First-principles data

Crystal, Space group, System, Theory, Result
Y2FeC2(010) surface, C2/m, 10.0 Å slab, v2-sregTM, calculated band gap Eg 0.00 eV
ScGaAlInN4, Pm, -, optB88-vdW, alloy formation enthalpy from the Pm parent compounds ScGaAl2N4 and ScGaIn2N4 49.45 meV atom⁻¹
Sr6ZnBi2, P-62m, -, DFT (PBEsol), a 8.820 Å; unit cell dimension c 4.970 Å; ρ 5.004 g/cm^3; average nearest-neighbor distance 3.431 Å; closest atom–atom distance 3.319 Å
Pt3AuSb8, R-3, -, HSE06 hybrid DFT, electronic density of states near the Fermi level (within about 0.4 eV) 0.257 states/eV per atom